Calculations on CuRbCs₄Sb₂ in #166 with GGA-PBEsol yield an incompressibility of 14 GPa. Calculations on Al₁₂Ni (001) in #204 (11.2 Å film) with GGA-PBEsol (remark: doubtful) yield an electronic DOS in a window of about ±0.2 eV centered on the Fermi energy of 0.400 states/eV per atom. Calculations on SnCoF₆ in #148 with GGA-PBEsol yield a ΔH_f of -2.16 eV/atom. With r²SCAN, we obtain for PdNbTiHf (110) in #99 (6.9 Å film) a WF of 4.16 eV. With r²SCAN, we obtain for Au substituting for Ge in ilmenite-type MgGeO3 in R-3 (1 in 14) a M_tot per cell of 1 Bohr magnetons and a largest atomic spin magnetic moment of 0.380 Bohr magnetons. With HSE, we obtain for S_F in Ag₂H₂OFI in #4 (1 in 4) a theoretical E_LUMO − E_HOMO of 1.099 eV, a M_tot per cell of 1 Bohr magnetons and a largest atomic spin magnetic moment of 0.367 Bohr magnetons. With optB88-vdW, we obtain for PbMg₅Ge₆O₁₈ in #15 (far pair) a theoretical largest gap near E_F of 2.017 eV and a theoretical E_LUMO − E_HOMO of 2.017 eV. Measurements on CuAlS2 (I-42d) find a band gap of 3.5 eV (chalcopyrite, 298 K). With RS-DDH, we obtain for chalcopyrite CuAlS2 in I-42d a theoretical largest gap near E_F of 3.164 eV and a theoretical E_LUMO − E_HOMO of 3.164 eV.